{"formula": "Mo5C2", "sg": "C2/c", "case": "dilute Cd solute", "xc": "DFT (PBEsol)", "Mo-site substitutional solution enthalpy of Cd [eV]": 1.99, "E_sol(Cd_Mo) at the solubility limit [eV]": 1.99, "relaxation volume of Cd on the Mo site [Å^3]": 4.1}